Formula & Space group & Theory & Result \\
\hline
ThMo6S8 & R-3 & DFT (r2SCAN) & convex hull distance ΔE$_{hull}$ 0.0 meV atom⁻¹; cohesive energy of the solid 5.33 eV/atom; theoretical density 6.42 g/cm^3; ΔH$_{f}$ (incl. SOC) -1.100 eV/atom \\
Ba2BeZrS5 & Cmc21 & r2SCAN+rVV10 & convex hull distance ΔE$_{hull}$ 56 meV atom⁻¹; cohesive energy of the solid 5.27 eV/atom; theoretical density 4.09 g/cm^3 \\